Ru4Cu3Al3 in Cm, +0.8% biaxial strain in the (001) plane
functional: r2SCAN meta-GGA
density of electronic states g(E) within roughly 0.2 eV on either side of the Fermi level: 0.857 states/eV per atom
strain energy Es: 0.937 meV atom⁻¹
⟨σ∥⟩ (tension positive): 1.627 GPa